How well do first-principles methods describe Zn(NO3)2 (Pa-3)?

Formation energy
- calculated, HSE06: -0.522 eV/atom
- calculated, PBEsol: -0.672 eV/atom
- calculated, r2SCAN+rVV10: -0.631 eV/atom
- calculated, MACE-MPA-0+D3(BJ) (machine-learned potential): -0.768 eV/atom
- calculated, MACE-MPA-0 (machine-learned potential): -0.734 eV/atom
- calculated, r2SCAN: -0.579 eV/atom
- lab: -483.7 kJ/mol, or -0.557 eV/atom (formation enthalpy, 298 K)
- lab: -115.12 kcal/mol, or -0.55468 eV/atom (formation enthalpy, 298 K)